DFT results

1. ZrNi5Al4 (space group P4/mmm), neutral Zr vacancy, 40-atom cell: r2SCAN density of states within about 0.4 eV of the Fermi level 0.510 states/eV per atom
2. TiVO4 (space group #26), (010) face, 8.7 Å film: HSE06 largest spin moment on one atom 0.783 μB
3. MgCd2SSe2 (space group #36), (010) face, 10.9 Å film: TASK electron affinity 3.03 eV
4. Sc3O (space group P6322), neutral Sc vacancy, 24-atom cell: HSE06 density of states within about 0.4 eV of the Fermi level 0.786 states/eV per atom